Calculated properties

Within r²SCAN, Y on Hf's site next to interstitial H in HfO2 [Pca21] (charge -2, C1 symmetry, local vibrational mode: the 3rd highest of 3) is found to have a harmonic vibrational frequency of 1135 cm^-1, an ω_harm (96-site cell, 1 k-point) of 1134 cm^-1 and a harmonic wavenumber with deuterium substituted for the hydrogen atom of the defect of 844 cm^-1.

atomic F adsorbate/RuAl(110) (mixed Al/Ru termination) was studied in r²SCAN+rVV10//rev-vdW-DF2 (remark: the same calculation in rev-vdW-DF2 missed its lab check on binding energies; the slab's lower magnetic state isn't used), where its harmonic free energy of adsorption at 10 Pa and 200 °C equals -3.60 eV, its harmonic free energy of adsorption at 10 Pa and 300 °C equals -3.40 eV and its harmonic free energy of adsorption at 10 Pa and 400 °C equals -3.19 eV.

Y on Sn's site in rutile SnO2 [P42/mnm] (charge 0, spin 1/2, about Cs symmetry, nucleus: O with 2 Sn at 2.14 to 2.15 Å and 1 Y at 2.38 Å, with the most spin) was studied in HSE, where its smallest-magnitude principal value of the ¹⁷O hyperfine tensor equals 77.4 MHz, its intermediate-magnitude principal value of the ¹⁷O hyperfine tensor equals 80.7 MHz, its ¹⁷O principal hyperfine coupling constant (largest in magnitude) equals -307 MHz and its core-polarization contribution to the ¹⁷O isotropic hyperfine coupling constant equals 110 MHz.

Within LC-ωPBE-D3(BJ)/SMD//B3LYP-D4, Si-H bond oxidation by peracetic acid (CH3CO3H) together with HF in water, with the Si(SiH₃)F₂-H cluster representing silicon (stepwise oxidation by 1 molar preassociated etchant with 3 added explicit waters) (remark: this method missed its lab check) is found to have a relative Gibbs energy of the pre-reactive complex (25 °C, separated reactants as zero) of 20.2 kJ mol⁻¹, a Gibbs free energy of the intermediate (adduct) relative to the separated reactants at 25 °C of 35.8 kJ mol⁻¹, a relative Gibbs energy of TS2 at 25 °C (forming H-O, breaking Si-H and O-O, transferring H, separated reactants = 0) of 91.1 kJ mol⁻¹ and a product-complex free energy at 25 °C, referenced to the free reactants of -445.5 kJ mol⁻¹.

The recoil ejection of Br from the surface of initially bare Mo(110), then modified (added Br: 10.7 per nm²) (kick along the outward normal to the Br atom, which has 1 Br-Mo bond to the surface and is outermost, 0.84 nm² cell at 0 K) was studied in PBEsol on r²SCAN geometries (remark: the same calculation in r2SCAN missed its lab check on differences between elements' cohesive energies), where its energy to remove a neutral Br atom to infinity without relaxation equals 2.85 eV.

the reaction NiCp(NO)(g) + 5 H2O2(g) → Ni(s) + 5 CO2(g) + 15/2 H2(g) + NO(g) was studied in rev-vdW-DF2 (remark: this method missed its lab check, putting depositions too far uphill), where its E_elec(products) − E_elec(reactants) equals -12.26 eV, its reaction free energy ΔG(T = 200 °C, p_i = 1 bar for each gas) equals -17.92 eV, its reaction free energy ΔG(T = 300 °C, p_i = 1 bar for each gas) equals -18.80 eV and its reaction free energy ΔG(T = 400 °C, p_i = 1 bar for each gas) equals -19.69 eV.

Within harmonic transition-state theory on optB88-vdW//rev-vdW-DF2, the reaction Ni(CH2CHCH)* → Ni* + CH2CHCH* on Ni-terminated δ-Ni2Si(100) (axes b < a < c) precovered with 8.6 SiCl per nm² (surface cell area 1.05 nm²) (remark: the same calculation in rev-vdW-DF2 missed its lab check on clean surfaces' barriers; the layer rearranges into a lower form than its reference; the surface itself rearranges; the layer rearranges into a higher form than its reference, and a lower one may exist; the layer has a lower arrangement that the search missed; the barrier may be far too high, as the path may not begin at the reactant's lowest pose; the saddle has no imaginary mode on a rigid slab) is found to have a log10 k_b (s⁻¹ per site, unit coverages) at 300 °C of 6.9.

The etch step (*N)2(*NH)SiF + HF(g) + NH3(g) → (*N)(*NH)SiF2 + *NH + NH3(g) (HF breaking the Si-N back bond (to *N), with NH3 as the proton's relay) on β-Si₃N₄(0001) terminated with 6.0 NH₂/nm² and 6.0 NH/nm² (1.50 nm² surface cell) was studied in ωB97M-V//r²SCAN+rVV10 (remark: not checked against measurements; a proton is already shared or passed in the adsorbed state), where its E_ads of both molecules together before reaction (negative if bound) equals -1.06 eV.

Substitutional vanadium on the Pb site in Pb₂ZrTiO₆ [R3m] (site 3a, first coordination shell 9 × O, average site–O distance 2.77 Å) was studied in HSE (remark: less sure for a partly filled d or f shell; the carriers may be the host's own; a charge may not be stable; the host's gap is unsure; this method missed its lab check), where its acceptor ionization energy (-/0) equals 3.14 eV, its trap depth E_c − E_t (-/0) equals 0.78 eV, its trap level E_t − E_v (3-/-) equals 3.36 eV and its trap depth E_c − E_t (3-/-) equals 0.56 eV.

Within GGA-PBEsol, the band of the Ge-H stretch of GeH bonded to three Ge (4 modes per cell) at the reacting site after the step Ge-H* + MoO2Cl2 → Ge-MoO2Cl* + HCl on H–Ge(111) (one Ge–H bond per surface Ge) (cell area 1.2 nm²) (remark: the product may have lower forms) is found to have a mean bond length ⟨r⟩ of the stretching bonds of 1.549 Å.

Within r²SCAN+rVV10, the band of the antisymmetric C-H stretch of CH3 bonded to N (the lower in wavenumber of 2 such; 5 modes per cell) at the reacting site after the step La-O-H* + Hf(NMe2)4 → La-O-Hf(NMe2)3* + HNMe2 (earlier: LaCp3 binds at O-H and loses Cp as CpH, then H2O replaces the grafted group's Cp with OH, releasing CpH (twice)) on Q³ α-cristobalite SiO₂(101) surface (4.9 SiOH nm⁻²) (cell area 1.6 nm²) (remark: other bonds also changed, which the equation doesn't show; the product may have lower forms) is found to have a mean bond length ⟨r⟩ of the stretching bonds of 1.102 Å and a Cartesian force constant of the bonded pair projected onto the bond axis of 27.2 eV/Å².

Within HSE, an O vacancy near the Al₂O₃-on-Ge(001) interface after N addition to the defect (0.4 Å deep in a-Al₂O₃ from interface 1 (top (001) surface of Ge)) (remark: one site in one model; this method missed its lab check) is found to have an isotropic Ge-73 hyperfine coupling constant of the atom with the largest spin density, charge state 0 of -6.9 MHz.

The reaction Al(OCH3)* + F* + Si(CH3)3(OCH3)(g) → Al(OCH3)2* + SiF(CH3)3(g) at a top Al atom (originally bonded to 3 N and 3 F) on AlN(0001) with 0.75 ML F (relative to top-layer Al) (1.33 nm² surface cell) was studied in rev-vdW-DF2//r²SCAN+rVV10 (remark: not checked against measurements; a state may be metastable; the polar slab has an unscreened field), where its energy of reaction for ligand uptake equals -0.58 eV.

Within HSE, an adatom of S on free-standing monolayer InSe (remark: not checked against measurements) is found to have a neutral formation energy referenced to α-S of 1.14 eV.

Al(C₂H₅)₃ on Al/Sc-terminated Al₃Sc(111) in the presence of preadsorbed C₂H₅ (5.2 × 10¹⁴ cm⁻²) (surface cell area 1.16 nm²) was studied in r²SCAN+rVV10//rev-vdW-DF2 (remark: the same calculation in rev-vdW-DF2 missed its lab check on clean surfaces; it binds differently on the clean surface), where its change in adsorption energy relative to the clean surface (positive = weaker binding) equals 0.78 eV.

gaseous Mo(NtBu)2H (name: bis(tert-butylimido)hydridomolybdenum) was studied in binary-encounter-Bethe (BEB) theory on G0W0 levels//ωB97X-D3(BJ) (remark: not checked against measurements), where its total cross section for ionization by electron impact at 8 eV equals 0.0985 Å², its total cross section for ionization by electron impact at 10 eV equals 0.620 Å², its total cross section for ionization by electron impact at 12 eV equals 1.98 Å², its total cross section for ionization by electron impact at 15 eV equals 5.75 Å², its total cross section for ionization by electron impact at 20 eV equals 13.6 Å² and its total cross section for ionization by electron impact at 30 eV equals 24.4 Å².